Computed values

Ge(110) (Fd$\bar{3}$m) covered by Ca$_{3}$SiO(001) (Pnma), lattice match 2 by r2SCAN+rVV10 with HSE06 band edges -> valence offset (film less substrate) -0.0979 eV, conduction offset (film less substrate) -0.215 eV
Ca$_{3}$WO$_{6}$(001) (P2$_{1}$/c) covered by Cu$_{2}$CdSnS$_{4}$(001) (I$\bar{4}$2m) by r2SCAN+rVV10 with HSE06 band edges -> valence offset (film less substrate) 1.99 eV, conduction offset (film less substrate) -1.56 eV
I-42d CuBSe2(110) on R-3 MgTiO3(10-14) by r2SCAN+rVV10 with HSE06 band edges -> valence offset (film less substrate) 3.33 eV, conduction offset (film less substrate) 0.411 eV
P21/c LaVO4(010) on F-43m GaAs(110) by r2SCAN+rVV10 with HSE06 band edges -> valence offset (film less substrate) -4.13 eV, conduction offset (film less substrate) -0.319 eV